Formula	Space group	System	Theory	Remark	Result
RbLuS2	P63/mmc	-	LDA	without LO-TO splitting	highest optical phonon frequency at Γ 294 1/cm
orthorhombic CuGeO3	Pmma	ε_[010] = -1.5%, uniaxial	HSE06+D3(BJ)	not the ground state	minimum optical phonon frequency ω_min at the Γ point (imaginary modes negative) 56.99 1/cm
BSiPN4	R3	-	r2SCAN+rVV10	-	average electron effective mass 1.53 m₀
CuAgGa2Se2Te2	P1	in the unit cell of CuAgAl2Se2Te2	GGA-PBEsol	-	minimum optical phonon frequency ω_min at the Γ point (imaginary modes negative) 42.07 1/cm